Computed values

r2SCAN predicts that monoclinic GeMo2Si3N8 (space group Pm) has a ρ_calc of 5.05 g/cm^3, an energy relative to competing phases of -6 meV per atom and an E_coh per atom of 5.72 eV/atom. r2SCAN predicts that trigonal Li2Ba2LaN3 (space group P3m1) has a ρ_calc of 4.70 g/cm^3, an E_coh per atom of 3.92 eV/atom and a N(EF) of 0.37 per eV per atom. r²SCAN+rVV10 predicts that tetragonal RbMn2Be2P3 (space group P4mm) has a ρ_calc of 3.52 g/cm^3, an energy relative to competing phases of 43 meV per atom and an E_coh per atom of 3.78 eV/atom. PBE gives monoclinic AgSnF8 (space group Cm) a ρ_calc of 3.43 g/cm^3, an energy relative to competing phases of 22 meV per atom and an E_coh per atom of 3.06 eV/atom. r2SCAN gives monoclinic Ba4CuO5 (space group P2_1/m) a ρ_calc of 5.92 g/cm^3, an energy relative to competing phases of 73 meV per atom and an E_coh per atom of 4.97 eV/atom. r²SCAN+rVV10 predicts that orthorhombic CsKS3 (space group Cmc2_1) has a ρ_calc of 2.99 g/cm^3, an energy relative to competing phases of -2 meV per atom and an E_coh per atom of 3.18 eV/atom. r2SCAN predicts that B2 PtAl (space group Pm-3m) has a ρ_calc of 12.79 g/cm^3, an energy relative to competing phases of 126 meV per atom, an E_coh per atom of 5.62 eV/atom and a N(EF) of 0.31 per eV per atom. In the lab, PtAl (P213) shows a density of 12.8 g/cm³ (X-ray). r2SCAN gives orthorhombic TlV2O5 (space group Pmmn) a ρ_calc of 5.29 g/cm^3, an energy relative to competing phases of 10 meV per atom and an E_coh per atom of 5.51 eV/atom. r²SCAN+U predicts that monoclinic Ca6Fe17O32 (space group Cm) has a ρ_calc of 4.22 g/cm^3 and an energy relative to competing phases of 79 meV per atom. PBE predicts that cubic Sr2CaRuO6 (space group Fm-3m) has a ρ_calc of 4.86 g/cm^3, an E_coh per atom of 5.20 eV/atom and a N(EF) of 0.54 per eV per atom. r2SCAN gives cubic Ti9Os3Rh4 (space group Pm-3m) a ρ_calc of 9.90 g/cm^3, an E_coh per atom of 6.23 eV/atom and a N(EF) of 0.644 per eV per atom. r2SCAN predicts that hexagonal BaZrWO6 (space group P6_322) has a ρ_calc of 5.90 g/cm^3, an energy relative to competing phases of 89 meV per atom and an E_coh per atom of 6.71 eV/atom.